Simulation summary

When a free-standing (100) film of 8 cation layers cut from polar orthorhombic (Pmn21) HfO2 (indexed on a 3.4 × 5.1 × 3.8 Å cell, with 3 H2O taken up on each face per 39 Å² cell) is calculated with one-shot HSE06 on r²SCAN+rVV10 orbitals and geometries (remark: not checked against measurements), the relative energy ΔE taking the bulk m-phase (P21/c) and isolated H2O at 0 K as zero is 125.2 meV per cation and the polymorph energy of the bulk from which the slab was cut, measured from the monoclinic (P21/c) bulk is 136.2 meV per cation.

When Sn on Al's site at the threading edge (a-type) dislocation in AlN (P63mc) (Burgers vector 1/3⟨11-20⟩, line along [0001], glide plane (1-100), core structure: 4 ring, one defect per 10.0 Å of line) is calculated with HSE06 on r²SCAN geometries (remark: not checked against measurements), the lowest-formation-energy charge state in the dislocation core, E_F at midgap is -1 e, the equilibrium charge state q in the bulk for E_F = E_VBM + E_g/2 is 1 e, the charge transition level ε(+1/-1) at the dislocation core, relative to the bulk VBM is 2.78 eV and the charge transition level ε(+1/-1) in the bulk, relative to the VBM is 4.50 eV.

When HCl-induced splitting of GaCl2(H2O)-OGa(OH)2(H2O) (Ga2O3 model cluster) at its Ga–O bond under aqueous conditions (3 extra explicit H2O, [preassociated etchant] = 1 M, via initial coordination of the entering group to the metal) is calculated with LC-ωPBE-D3(BJ)/SMD//B3LYP-D4 (remark: this method missed its lab check; the metal has fewer neighbors than in many solids, so may react far more easily than its film; the metal may hold too few waters; ωB97M-V's barriers on metals are below measured ones; forms with a further bridge, which can be much lower, were left out), the Δ‡G at 25 °C (greatest increase from the reactants or any preceding local minimum) is 38.8 kJ/mol and the log10 of the pseudo-first-order Eyring rate constant per bond in s⁻¹ at 25 °C and 1 mol/L preassociated etchant is 6.0.

When the reaction HI* → H* + I* on Ru(0001) precovered with 1.9 (MeCp) per nm² (slab area 1.59 × 10⁻¹⁴ cm² per cell) is calculated with harmonic transition-state theory on r²SCAN+rVV10//rev-vdW-DF2 (remark: the same calculation in rev-vdW-DF2 missed its lab check on clean surfaces' barriers), the log10 k_f(200 °C) in s⁻¹ is 10.4, the log10 k_f(300 °C) in s⁻¹ is 10.8, the log10 k_f(400 °C) in s⁻¹ is 11.1 and the log10 k_b (s⁻¹ per site, unit coverages) at 300 °C is -11.6.

When a Ga_{Ge}-S_{Ge} pair in Ge-I (at the measured lattice, charge 0, spin 1/2, about C3v symmetry, nucleus: S with 3 Ge at 2.48 to 2.49 Å and 1 Ga at 2.52 Å, part of the defect, 2.48 Å from the atom with the most spin) is calculated with PBEsol on HSE06 geometries (remark: the cell is far too small for this state; sensitive to the k-mesh; the isotropic part lacks core polarization), the isotropic component of the sulfur-33 hyperfine interaction is 154 MHz and the ³³S anisotropic hf interaction constant b (A_parallel = a_iso + 2b) is 2.24 MHz.

When the recoil ejection of O from the surface of initially bare cubic TaN(100), then modified (added O: 2.6 per nm²) (T = 0 K, cell area A = 0.77 nm², E_recoil = 9.244 eV, outward and ⊥ surface, outermost O bound to 1 surface Ta, single trajectory) is calculated with r²SCAN molecular dynamics, the restoring force on the oxygen atom at t = 5.46 fs is 7.78 eV/Å, the restoring force on the oxygen atom at t = 12.84 fs is 3.69 eV/Å, the restoring force on the oxygen atom at t = 23.18 fs is 1.79 eV/Å, the restoring force on the oxygen atom at t = 34.46 fs is 0.87 eV/Å and the restoring force on the oxygen atom at t = 50.81 fs is 0.38 eV/Å.

When the metathesis reaction SnCl4 + SiF4 → SnCl3F + SiClF3 in the gas phase is calculated with CCSD(T)//ωB97X-D3(BJ) (remark: not checked against measurements; its basis overbinds saddles with such heavy atoms, so the barrier is probably too low), the enthalpy of activation at 298 K (singlet pathway, from separated reactants) is 137.2 kJ/mol.

When a rearranged form of α-cristobalite SiO2(101) with NH2, after adsorbing 0.6 HCl per nm² (1.63 nm² cell) is calculated with r²SCAN+rVV10 (remark: the surface is metastable, as it has a lower form), the HOMO level of the slab's upper half relative to vacuum is -6.06 eV and the CBM of the slab's upper half vs. vacuum is -1.20 eV.

We ran RPBE ΔSCF on r²SCAN+rVV10 geometries on a surface Cu atom (bonded to 8 Cu, and to C of the adsorbate; level with the adsorbate-free surface's top heavy atom; one of 4 alike) beside reacted W(CO)6 (split into C5O5W (on Cu) and CO (on Cu)) on bare Cu(100) (coverage 0.99 per nm²) (remark: its lab check passed, but had no case like this; other products may be lower) and found that its Cu 2p3/2 binding energy (referenced to the Fermi level, calibrated to one measured line) is 932.89 eV and its binding energy offset of the copper 2p3/2 photoemission peak from the substrate's own peak is 0.08 eV.

We ran r²SCAN+rVV10 on polar orthorhombic (Pca21) HfO2 with Y on 12.5% of the cation sites and Mo on 6.25% of the cation sites (stress-free, one quasi-random Hf26Y4Mo2O64 cell, single domain, axis 1 the long one and 3 along the polarization as counted from fluorite) (remark: not checked against measurements) and found that its elastic modulus C11 is 325 GPa, its elastic modulus C22 is 367 GPa, its elastic modulus C33 is 368 GPa, its elastic modulus C23 is 120 GPa, its elastic modulus C13 is 96 GPa and its elastic modulus C12 is 124 GPa.

When a C_{Si}-C_{Si} pair in β-Si3N4 (overall spin moment 0 μB when the defect charge is 0, 1 μB when it is -1, metastable arrangement when it is -1) is calculated with HISS (remark: one charge is never the lowest (negative U); the pair isn't bound at some charges; such barriers missed their lab check, and real ones can be far lower), the electron capture barrier E_b (classical, CCD, initial charge state q = 0) is 1.34 eV, the Marcus activation energy for electron capture by the defect in charge state 0 is 0.47 eV and the classical hole-capture energy barrier from the crossing of the configuration-coordinate curves, initial charge -1 is 1.69 eV.

We ran DD-PBE0 on HSE06 geometries on an In_{Ga}-V_{Ga} pair in monoclinic Ga2O3 (charge -1, spin 1, on the Ga site with 4 O at a mean 1.84 Å and the Ga site with 6 O at a mean 2.00 Å, about Cs symmetry, nucleus: Ga with 6 O at 1.97 to 2.00 Å, part of the defect, 3.78 Å from the atom with the most spin) (remark: the isotropic part lacks core polarization) and found that its isotropic hyperfine parameter a(⁶⁹Ga) is -1.63 MHz and its ⁶⁹Ga anisotropic hyperfine parameter b (A∥ = a + 2b) is 0.38 MHz.

We ran r²SCAN+rVV10 on a gain peak (mostly the antisymmetric deformation of CH3 bonded to C) in the infrared difference spectrum (after less before, reacting groups only, field normal to the surface, 20 cm-1 line width) of the step Si-H* + Hf(NEtMe)4 → Si-Hf(NEtMe)3* + HNEtMe on Si0.5Ge0.5(100)-(2×1) at 1 ML H coverage (one H on each dimer atom) (computational cell 1.2 nm² in area) (remark: not checked against measurements; one random arrangement of the alloy; the product may have lower forms) and found that its increase in infrared intensity per cell (equivalent single line of the same height) is 7.7 km/mol.

We ran DFT-r2SCAN on Mn substituting for Si at the coincidence interface of Si-terminated NiSi2(111) with O-terminated α-quartz SiO2(0001) (substituting for Si 1.5 Å from the interface plane, one solute atom per 0.88 nm², matched at 7:4 surface cells, rotated by 19.1°, SiO2 strained by 2.4% and 2.4%) (remark: not checked against measurements; an idealized interface, with no sites tried inside the SiO2; the partner has distorted) and found that its energy of the segregated solute minus that of the solute on a substitutional site in bulk NiSi2 is 0.64 eV.

We ran RPBE//r²SCAN+rVV10 on the etch step *NH2 + *NH → *N + NH3(g) (NH3 forming from NH2 and a neighbouring NH; once the site has reacted with 3 HF) on adsorbate-free TiN(100) (periodic surface cell, 1.16 nm² in area) (remark: not checked against measurements; the initial surface may have a lower form; the reference surface relaxed to a lower form) and found that its overall reaction energy to the desorbed products is 0.00 eV.

When Li_{Zn} in cubic Zn4SeS3 (P-43m, No. 215) (chemically ordered alloy) is calculated with DFT-r2SCAN, the QTAIM charge of the Li atom with the defect in the -1 charge state is 0.87 e.

When a freestanding ZrO2 membrane with (111) faces and 6 cation layers, derived from the polar oIII polymorph (Pca2_1) (polar axis c, with 1 × (OH⁻ added on the positive face and H⁺ added on the negative face), doped with 2 N for O and 1 O vacancy per 46 Å² cell, dopants in the outermost cation layer at the polarization's positive face) is calculated with r²SCAN on r²SCAN+rVV10 geometries (remark: the same calculation in r2SCAN+rVV10 missed its lab check; includes a lasting rearrangement of the host; the doped film is only metastable with the dopants in the middle), the seg. energy w.r.t. film centre (negative = favourable) is -0.958 eV per N.

We ran rev-vdW-DF2 on a 4-atom Co cluster on bare rutile TiO2(110) (unreacted with the surface) (remark: the same calculation in r2SCAN+rVV10 missed its lab check; another search's cluster is lower in this method; depends on the slab's thickness) and found that its flat-lying to heaped or upright conversion energy is -0.20 eV.

When ligand substitution in aqueous medium ([Zr(OH)4(H2O)2] + C5H9NO4 ⇄ [Zr(C5H8NO4)(OH)3(H2O)] + 2 H2O) (ligand, in any protonation state: L-glutamate) is calculated with r²SCAN-D4/SMD//B3LYP-D4 with 12 explicit outer waters (remark: not checked against measurements, and ωB97M-V/SMD's mean absolute error on binding constants is 2.5 log units), the log K_eq at 25 °C is 4.5.

When the reaction RuCp2* + H* → Ru(Cp)* + CpH* on Al-terminated RuAl(100) precovered with 16.1 H per nm² (slab area 1.61 × 10⁻¹⁴ cm² per cell) is calculated with harmonic transition-state theory on r²SCAN+rVV10//rev-vdW-DF2 (remark: the same calculation in rev-vdW-DF2 missed its lab check on clean surfaces' barriers; the layer rearranges into a higher form than its reference, and a lower one may exist; DFT didn't follow the whole path; may be too fast, as any rise to the separated fragments isn't counted), the log10 of the forward rate coefficient in s⁻¹ per surface site at 200 °C, for unit coverages of the reactants is -2.9, the log10 of the forward rate coefficient in s⁻¹ per surface site at 300 °C, for unit coverages of the reactants is -0.3 and the log10 of the forward rate coefficient in s⁻¹ per surface site at 400 °C, for unit coverages of the reactants is 1.6.

We ran r²SCAN ΔSCF on r²SCAN+rVV10 geometries on a surface Mo atom (bonded to 10 Mo, and to 2 C and Co of the adsorbate; 0.1 Å below the adsorbate-free surface's top heavy atom; one of 2 alike) beside the adsorbed product of the step CCTBA → CO* + C11H10Co2O5* (CCTBA dissociates at its Co-C bond) on bare Mo(110) slab (adsorbate coverage of 0.89 per nm²) (remark: its lab check passed, but had no case like this; the product may have lower forms) and found that its Mo 3d5/2 binding energy (referenced to the Fermi level, calibrated to one measured line) is 227.66 eV, its binding energy offset of the molybdenum 3d5/2 photoemission peak from the substrate's own peak is -0.23 eV, its initial-state contribution to the Mo 3d5/2 core-level shift relative to the substrate peak is -0.24 eV and its final-state (screening) contribution to the Mo 3d5/2 binding energy shift from the substrate line is 0.01 eV.

We ran G0W0@ωB97X-D3(BJ)//ωB97X-D3(BJ) on gaseous CoF(CO)2 (name: dicarbonylfluorocobalt) (remark: not checked against measurements) and found that its ionisation energy of occupied level 7, counted from the highest, degenerate levels grouped is 10.9 eV, its ionisation energy of occupied level 8, counted from the highest, degenerate levels grouped is 11.4 eV, its ionisation energy of occupied level 9, counted from the highest, degenerate levels grouped is 12.2 eV, its ionisation energy of occupied level 10, counted from the highest, degenerate levels grouped is 12.4 eV, its ionisation energy of occupied level 11, counted from the highest, degenerate levels grouped is 12.7 eV and its ionisation energy of occupied level 12, counted from the highest, degenerate levels grouped is 12.9 eV.

We ran r²SCAN on r²SCAN+rVV10 geometries on a C atom (in C4F4; bonded to C, and to 3 Al of the surface) of reacted hexafluorobutadiene (split into 2 × F (on Al) and C4F4 (on Al)) on bare Al(111) slab (adsorbate coverage of 0.91 per nm²) (remark: other products may be lower) and found that its C Bader charge (ground state) is -1.88 e, its final-state partial charge on C from Bader analysis, including the charge of the core hole is -1.98 e and its Bader electrons gained by the adsorbate upon core-hole creation (overestimates the charge transfer) is 0.66.

We ran binary-encounter-Bethe (BEB) theory on Hartree-Fock orbitals with an ωB97M-V threshold on gaseous SiMe3(StBu) (name: (tert-butanethiolato)trimethylsilane) (remark: this method missed its lab check) and found that its σ_max (total electron-impact ionization) is 26.0 Å².